decomposition of Si₃H₈* to SiH₃SiH₂SiH₂* + H* over silicon-terminated tetragonal MoSi₂(112) with preadsorbed chlorine (8.1 atoms/nm²), 1.24 nm² surface supercell by harmonic transition-state theory on RPBE//rev-vdW-DF2 (remark: the layer has a lower arrangement that the search missed; the surface itself rearranges; the layer rearranges into a higher form than its reference, and a lower one may exist; may include a further rebuilding of the surface) → log10 of the reaction probability per collision from the gas (300 °C, if the layer doesn't block it) -27.1